Q: What does DFT (r2SCAN) give for OsZrGe (space group P-62m, no. 189)?
A: The minimum osmium–germanium bond distance d_min is 2.52 Å and the minimum zirconium–germanium bond distance d_min is 2.78 Å.

Q: What does r2SCAN+rVV10 shifted to the HSE06 gap give for NpFrSe₂ (space group P6₃/mmc, no. 194)?
A: The ordinary index n_o at 589 nm (E ⊥ c) is 2.73 and the RI at 589 nm (along c) is 2.45.

Task: estimate the r2SCAN+U result for Sr3CoNbO7 (space group Aea2).
Answer: atomic volume 13.5 Å³/atom

Task: estimate the DFT (r2SCAN) result for CuLi₂H₃ (space group C2/c, no. 15).
Answer: VB1–VB2 splitting 0.34 eV

Task: estimate the r2SCAN+rVV10 result for C₂₂H₂₆F₄I₂N₄O₂ (space group P-1, no. 2).
Answer: first-order pressure coefficient of the electronic gap -185 meV/GPa, calculated ∂E_g/∂(ln V) 2.43 eV, calculated derivative of the smallest direct gap with respect to ln V 2.54 eV and B 13.1 GPa

Task: estimate the r2SCAN+rVV10 result for C11H9CuN2O6P (space group P-1).
Answer: energy above hull (E_hull) 196 meV/atom, cohesion energy 5.20 eV/atom and ρ_calc 2.06 g/cm^3

Task: estimate the DFT (r2SCAN) result for Na3Th(CO3)4 (space group R32).
Answer: m_h (∥ ab) 21 m0 and hole effective mass along the c axis 40 m0

Q: What does r2SCAN+rVV10 give for NpTl₂KCl₈ (space group P2/m, no. 10)?
A: The calculated band gap is 0.00 eV.

Q: What does DFT (r2SCAN) give for NaNd(SO₄)₂·H₂O (space group P3₁21, no. 152) (remark: 4f levels left out)?
A: The calculated minimum direct band gap is 6.62 eV.

Task: estimate the DFT (r2SCAN) result for PdY₂ (space group Pnma, no. 62).
Answer: elastic stiffness constant C11 85.7 GPa, elastic stiffness constant C12 45.9 GPa, elastic stiffness constant C13 51.1 GPa, elastic stiffness constant C22 92.3 GPa, elastic stiffness constant C23 52.5 GPa and elastic stiffness constant C33 102 GPa

Q: What does DFT (r2SCAN) give for IrCoMn₂Ti₂Ge₂ (space group P-4m2, no. 115) (remark: metallic, and in good metals electrons carry most of the heat)?
A: The bulk modulus divided by modulus of rigidity is 1.82, the v_l is 6.35 km s⁻¹, the transverse wave speed c_T is 3.58 km s⁻¹, the Debye velocity is 3.98 km s⁻¹, the Debye temp. is 508 K and the minimum lattice thermal conductivity κ_min is 1.4 W m-1 K-1.

Task: estimate the DFT (r2SCAN) result for MgGa (space group Pmma).
Answer: wavelength at the reflectance minimum 500 nm and reflectivity at the bottom of the spectral dip 65 %

Q: What does r2SCAN+rVV10 give for Cs2CdZnSb2 (space group Ibam)?
A: The mean atoms-in-molecules (AIM) charge on Cs is 0.68 e, the mean atoms-in-molecules (AIM) charge on Cd is 0.29 e, the mean atoms-in-molecules (AIM) charge on Zn is 0.34 e and the mean atoms-in-molecules (AIM) charge on Sb is -0.99 e.

Q: What does r2SCAN shifted to the HSE06 gap give for Pb₆Sb₂O₁₃ (space group Imm2, no. 44)?
A: The refractive index at 589 nm for light polarized along a is 2.38, the n_b(589 nm) is 2.40 and the RI at 589 nm (along c) is 2.38.

Q: What does DFT (r2SCAN) give for cubic Laves phase W₂Hf?
A: The bulk modulus K is 232 GPa.

Q: What does r2SCAN+U give for Pu₂MnLiO₈ (space group Cmmm, no. 65)?
A: The mean atoms-in-molecules (AIM) charge on Li is 0.92 e, the mean atoms-in-molecules (AIM) charge on Mn is 1.90 e, the mean atoms-in-molecules (AIM) charge on Pu is 2.70 e and the mean atoms-in-molecules (AIM) charge on O is -1.03 e.

Q: What does r2SCAN+SOC give for WSnO₄ (space group P2₁/c, no. 14)?
A: The hole-band spin splitting is 0.00 meV, the valence-band spin-splitting coefficient α is 0.00 eV Å, the conduction band spin-splitting energy is 0.00 meV and the conduction-band spin-splitting constant α is 0.00 eV Å.

Task: estimate the DFT (r2SCAN) result for Ca3La3Au4 (space group Amm2).
Answer: E_f -0.73 eV/atom

Q: What does DFT (r2SCAN) give for Al₄AgPtY₂ (space group Amm2, no. 38)?
A: The unscreened Drude plasma frequency ħω_p is 3.32 eV, the minimum Drude plasma frequency over polarization directions is 2.24 eV, the position of the lowest plasmon resonance is 14.35 eV, the absorptance averaged over the solar spectrum in the opaque limit is 45 %, the daylight transmission at 10 nm thickness is 21 % and the hyperbolic window width is 0.00 eV.

Task: estimate the DFT (r2SCAN) result for Zr4PtSi (space group P4/mcc).
Answer: bulk modulus K 137 GPa

Task: estimate the r2SCAN+rVV10 result for UAcK₂S₄ (space group P2/m, no. 10).
Answer: hole mass along the b-axis 0.63 m0 and m_h at 2° to [100] 24 m0

Task: estimate the DFT (r2SCAN) result for Sn₂Ti₆N (space group Fm-3m, no. 225).
Answer: bulk modulus K 138 GPa

Q: What does DFT (r2SCAN) give for Pt₄RhTi₅ (space group P4/mmm, no. 123)?
A: The mean atoms-in-molecules (AIM) charge on Ti is 1.41 e, the mean atoms-in-molecules (AIM) charge on Rh is -1.40 e and the mean atoms-in-molecules (AIM) charge on Pt is -1.41 e.

Task: estimate the DFT (r2SCAN) result for LaAu3In4 (space group P4/mmm).
Answer: bulk resistivity times mean free path along the axis where the product is largest 29.3 ×10⁻¹⁶ Ω m²